Calculated properties

Calculations on the recoil ejection of TiO from the surface of clean TiN(100) after substituting O for N at 2.8 nm⁻² (one trajectory at a recoil energy of 11.07 eV, collective outward-normal kick to TiO including bridging ligands, 3 Ti-N, 1 Ti-O and 4 O-Ti surface bonds, Ti 0.22 Å below the highest atom, 0.71 nm² cell, 0 K) with r2SCAN molecular dynamics yield a potential energy gain after 9.24 fs of 1.26 eV, a potential energy gain after 19.42 fs of 2.96 eV, a potential energy gain after 30.68 fs of 4.74 eV, a potential energy gain after 43.76 fs of 5.97 eV, a potential energy gain after 59.07 fs of 7.27 eV and a potential energy gain after 78.57 fs of 8.36 eV.
Calculations on one impact of a neutral 25 eV He atom on surface-fluorinated monoclinic HfO2(-111) (F areal density 18.3 nm⁻²) (normal incidence, impact parameters 1.14 Å to F (1.0 Å above the surface) and 1.30 Å to Hf (0.5 Å below), slab at 0 K, depth measured from the topmost host atom, positive inward) with r2SCAN molecular dynamics (remark: the total energy wasn't well conserved; one trajectory, not a mean) yield a potential energy gain after 0.4 fs of 0.01 eV, a potential energy gain after 2.2 fs of 0.08 eV, a potential energy gain after 4.1 fs of 0.78 eV, a potential energy gain after 6.1 fs of 3.58 eV, a potential energy gain after 8.1 fs of 4.02 eV and a potential energy gain after 10.2 fs of 3.23 eV.
Calculations on the recoil ejection of As from the surface of bare In0.5Ga0.5As(110) (kick along the outward normal to the As atom, which has 2 As-Ga and 1 As-In bonds to the surface and lies 0.18 Å below the highest atom, 1.46 nm² cell at 0 K, one trajectory after a recoil of 7.593 eV) with r2SCAN molecular dynamics yield a potential energy gain after 13.38 fs of 0.83 eV, a potential energy gain after 24.6 fs of 2.06 eV, a potential energy gain after 40.1 fs of 3.48 eV, a potential energy gain after 58.76 fs of 4.42 eV, a potential energy gain after 80.89 fs of 4.91 eV and a potential energy gain after 106.05 fs of 5.22 eV.
With r2SCAN molecular dynamics, we obtain for one impact of a neutral 5 eV H atom on F-modified Si(100) (13.5 F nm⁻² added to the bare p(2×2) buckled-dimer reconstruction) (incidence along the normal, b = 1.30 Å to F at height 0.8 Å above the top and b = 1.50 Å to F at height 0.6 Å above the top, aimed 0.1 Å from the highest Si atom, slab at 0 K, depths referenced to the host's highest atom, positive below, negative above) (remark: one trajectory, not a mean) a potential energy gain after 12.7 fs of -0.14 eV, a potential energy gain after 14.8 fs of 0.08 eV, a potential energy gain after 16.9 fs of 0.24 eV, a potential energy gain after 19.1 fs of 0.30 eV, a potential energy gain after 21.2 fs of 0.29 eV and a potential energy gain after 23.4 fs of 0.25 eV.
With r2SCAN molecular dynamics, we obtain for the recoil ejection of AlF2 from the surface of (0001)-oriented fluorinated α-Al2O3 with 5.1 terminal F per nm² and 5.1 bridging F per nm² (single trajectory, E_recoil = 14.82 eV, AlF2 with its bridging ligands kicked collectively along the outward normal, 2 Al–O + 2 F–Al bonds to the surface, Al depth 1.61 Å below the top atom, cell area 1.37 nm², 0 K) a potential energy gain after 91.7 fs of 10.73 eV.
Calculations on one impact of a neutral 25 eV Ar atom on bare Al(100) slab (target at 0 K, bombarded at normal incidence, line of incidence 1.06 and 1.96 Å from two Al atoms in the top surface plane, depth zero at the highest host atom, negative on the vacuum side) with r2SCAN molecular dynamics (remark: one trajectory, not a mean) yield a potential energy gain after 326.5 fs of 5.67 eV.
With r2SCAN molecular dynamics, we obtain for the recoil ejection of O from the surface of Si0.5Ge0.5 (100) (2×1) dimer-reconstructed surface, one H per dimer atom, with 6.5 extra O/nm² (kick along the outward normal to O, 1 O-Ge and 1 O-Si bonds to the surface, 1.23 Å below the highest atom, 1.22 nm² cell at 0 K, one trajectory at 11.4 eV recoil) a potential energy gain after 4.67 fs of 1.15 eV, a potential energy gain after 9.81 fs of 3.63 eV, a potential energy gain after 14.9 fs of 5.60 eV, a potential energy gain after 22.41 fs of 7.21 eV, a potential energy gain after 31.24 fs of 7.89 eV and a potential energy gain after 44.22 fs of 8.87 eV.
With r2SCAN molecular dynamics, we obtain for one impact of a neutral 25 eV Ar atom on single WSe2 sheet (along the surface normal, projectile path 1.12 Å from Se at the top and 1.16 Å from W 1.7 Å down from the top, 0 K slab, depths from the highest atom of the host, negative above it) (remark: one trajectory, not a mean) a potential energy gain after 59.8 fs of 12.21 eV, a potential energy gain after 75 fs of 9.94 eV, a potential energy gain after 88.1 fs of 10.43 eV, a potential energy gain after 112.3 fs of 12.43 eV, a potential energy gain after 124.1 fs of 12.90 eV and a potential energy gain after 165.2 fs of 11.60 eV.
Calculations on one impact of a neutral 5 eV O atom on restructured bare β-Si3N4(0001) surface (θ = 0°, aim point 0.1 Å from the topmost Si, impact parameter 0.10 Å to an Si 0.6 Å below the top and 1.66 Å to an N at the top, T = 0 K, depth positive below the host's top atom, negative above) with r2SCAN molecular dynamics (remark: the total energy wasn't well conserved; one trajectory, not a mean) yield a potential energy gain after 54.3 fs of 1.18 eV, a potential energy gain after 71.3 fs of 1.14 eV, a potential energy gain after 102.8 fs of 1.49 eV, a potential energy gain after 124.3 fs of 0.54 eV, a potential energy gain after 186.3 fs of 0.26 eV and a potential energy gain after 228.4 fs of -0.71 eV.
Calculations on the recoil ejection of S from the surface of S/Cu(110) at a coverage of 16.7 atoms/nm² (single trajectory, topmost S bonded to 4 Cu atoms of the slab and given 5.734 eV of kinetic energy along the outward normal, 0.72 nm² supercell, T = 0 K) with r2SCAN molecular dynamics yield a potential energy gain after 129.6 fs of 5.03 eV.
With r2SCAN molecular dynamics, we obtain for one impact of a neutral 35 eV Ar atom on GaN(0001) partially Cl-terminated, 3 Cl to every 4 top-layer Ga (normal incidence (polar angle 0°), impact parameter 0.1 Å to the highest atom (Cl), 0.13 Å to Cl 2.1 Å above the top and 0.40 Å to Ga at the top, slab temperature 0 K, depths below the host's topmost atom, negative above) (remark: one trajectory, not a mean) a potential energy gain after 1 fs of -0.02 eV, a potential energy gain after 6 fs of 0.07 eV, a potential energy gain after 11 fs of 1.13 eV, a potential energy gain after 16.3 fs of 7.68 eV, a potential energy gain after 21.5 fs of 18.65 eV and a potential energy gain after 26.1 fs of 16.96 eV.
With r2SCAN molecular dynamics, we obtain for the recoil ejection of Ti(OH) from the surface of hydroxylated anatase TiO2(001), with 4.7 terminal OH per nm² (Ti(OH) launched as a whole with 16.73 eV along the outward normal, its Ti having 4 bonds to surface O and lying 2.25 Å below the outermost atom, 1.28 nm² surface cell, T = 0 K, single trajectory) a potential energy gain after 7.63 fs of 1.48 eV, a potential energy gain after 15.18 fs of 3.58 eV, a potential energy gain after 24.36 fs of 5.85 eV, a potential energy gain after 34.78 fs of 8.10 eV, a potential energy gain after 48.9 fs of 9.95 eV and a potential energy gain after 67.44 fs of 10.58 eV.
With r2SCAN molecular dynamics, we obtain for the recoil ejection of In from the surface of reconstructed OH-terminated a-InGaZnO4 surface (individual trajectory of indium recoiling perpendicularly outward from 2.19 Å below the slab's highest atom, initial kinetic energy 10.3 eV, 6 In–O bonds to the surface, 0 K, 1.16 nm² cell) (remark: may be off, as the trajectory didn't conserve energy well; a learned potential made the glass) a potential energy gain after 13.3 fs of 1.16 eV, a potential energy gain after 26.8 fs of 2.48 eV, a potential energy gain after 41.8 fs of 4.00 eV, a potential energy gain after 59.8 fs of 4.98 eV, a potential energy gain after 83.8 fs of 6.03 eV and a potential energy gain after 116.8 fs of 6.75 eV.